| Compound | Case | Functional | Remark | Harmonic wavenumber [cm-1] |
|---|---|---|---|---|
| hydroxylated (101) face of α-cristobalite SiO2 with 4.9 OH nm⁻² present as single silanols | band of the skeletal bend at CH bonded to two C and Ru (mixed with the Ru-C stretch of C bonded to O and Ru; skeletal bend at Ru bonded to six C and O; the lower in wavenumber of 2 such; one mode per cell) at the reacting site after the step Ru(chd)(CO)3 → Ru(chd)(CO)2* + CO (chd = 1,3-cyclohexadiene), simulation cell of 1.6 nm² | PBEsol | such values missed their lab check in r2SCAN+rVV10; the product may have lower forms | 535 |